Calculations on a surface Ru atom (bonded to 9 Ru, and to O of the adsorbate; 0.1 Å above the adsorbate-free surface's top heavy atom) beside intact adsorbed HCOOH on pristine Ru(0001) (at a coverage of 0.99/nm²) with r2SCAN on r2SCAN+rVV10 geometries (remark: at best metastable, as a reacted form is lower) yield a ground-state q_Bader(Ru) of 0.13 e and a net Bader charge of the core-ionized ruthenium atom, core-hole charge included of -0.15 e.